DFT results

We ran optB88-vdW//rev-vdW-DF2 on adsorbed CHCHCCHC on Co(0001) (remark: the same calculation in rev-vdW-DF2 missed its lab check) and found that its formation energy with CH4(g) and H2(g) as reference states is 5.66 eV. We ran DFT (r2SCAN) on a Zn atom (bonded to 4 O; 2.69 Å from the defect) at interstitial H (charge -1; as H on metal; nearest metals Ga at 1.8 Å, In at 2.1 Å, Zn at 2.6 Å, Zn at 2.7 Å and In at 3.0 Å) in amorphous phase of In-Ga-Zn-O with 2:1:1 cation stoichiometry (remark: not checked against measurements; a learned potential made the glass; usually not the lowest form at this charge; without the cell's charged background, about 0.2 eV higher per unit of positive charge; with the core hole its sign may differ) and found that its initial-state ΔBE(Zn 1s) vs. the Zn mean in the defect-free film is 0.26 eV and its initial-state chemical shift of the Zn 1s XPS binding energy from the same atom's defect-free value is 0.02 eV. We ran r²SCAN+rVV10 on the reaction O-H* + SiMe3(OEt) → O-SiMe3* + EtOH (first ligand exchange) on monoclinic HfO2(-111) with hydroxyl coverages of 2.3 OH/nm² (terminal) and 2.3 OH/nm² (bridging) (1.31 nm² cell) (remark: other bonds change too) and found that its zero-point correction to the activation barrier (from an intermediate) is -0.12 eV, its difference in zero-point energy between the transition state and the separated reactants is -0.12 eV and its change in the reaction energy on including ZPE, for separated reactants going to separated products is 0.00 eV. When O-site vacancy in amorphous quaternary In–Ga–Zn–O, In:Ga:Zn = 3:2:1 (174-atom sample no. 1) is calculated with HISS + transition-state theory with r²SCAN prefactors (remark: a learned potential made the glass; not checked against measurements; the highest saddle's energy is only estimated), the log D (base 10, D in cm²/s) for the +2 charge state at 100 °C is -24.9, the log D (base 10, D in cm²/s) for the +2 charge state at 200 °C is -19.7, the log D (base 10, D in cm²/s) for the +2 charge state at 300 °C is -16.2 and the log D (base 10, D in cm²/s) for the +2 charge state at 400 °C is -13.8.